## Fe2TmO4 (#12)
r2SCAN+U results
field gradient Vzz (Fe): 6.70 ×10²¹ V/m²
field gradient's asymmetry (Fe): 0.20

## Ta4RuCo2Se12 (#12)
r2SCAN+rVV10 results
field gradient Vzz (Co): -4.76 ×10²¹ V/m²
field gradient's asymmetry (Co): 0.59
quadrupole coupling size (Co): 48.3 MHz
highest NQR line (Co): 9.99 MHz
field gradient Vzz (Ru): 11.7 ×10²¹ V/m²
field gradient's asymmetry (Ru): 0.10

## Ta2Pd9Al (P4/mmm)
r2SCAN results
field gradient Vzz (Ta): 1.33 ×10²¹ V/m²
field gradient's asymmetry (Ta): 0.00
quadrupole coupling size (Ta): 102 MHz
highest NQR line (Ta): 21.8 MHz
field gradient Vzz (Al): -0.05 ×10²¹ V/m²
field gradient's asymmetry (Al): 0.00

## BaLaAgS3 (C2/m)
r2SCAN+rVV10 results
field gradient Vzz (La): 2.58 ×10²¹ V/m²
field gradient's asymmetry (La): 0.99
quadrupole coupling size (La): 12.8 MHz
highest NQR line (La): 2.46 MHz

## Os3RhK2O12 (#166)
r2SCAN results
field gradient Vzz (K): 0.11 ×10²¹ V/m²
field gradient's asymmetry (K): 0.11
quadrupole coupling size (K): 0.155 MHz
highest NQR line (K): 0.077 MHz
field gradient Vzz (Rh): -3.83 ×10²¹ V/m²
field gradient's asymmetry (Rh): 0.08

## GaSiSe3 (#162)
r2SCAN+rVV10 results
field gradient Vzz (Ga): -0.62 ×10²¹ V/m²
field gradient's asymmetry (Ga): 0.00
quadrupole coupling size (Ga): 2.54 MHz
highest NQR line (Ga): 1.27 MHz
field gradient Vzz (Si): -3.59 ×10²¹ V/m²
field gradient's asymmetry (Si): 0.00

## YLa5Se6 (#12)
r2SCAN+rVV10 results
field gradient Vzz (Y): 0.59 ×10²¹ V/m²
field gradient's asymmetry (Y): 0.02

## Ag7Cu2Pd2 (#12)
r2SCAN results
field gradient Vzz (Pd): -2.07 ×10²¹ V/m²
field gradient's asymmetry (Pd): 0.48
quadrupole coupling size (Pd): 33.1 MHz
highest NQR line (Pd): 9.54 MHz
field gradient Vzz (Cu): -1.92 ×10²¹ V/m²
field gradient's asymmetry (Cu): 0.54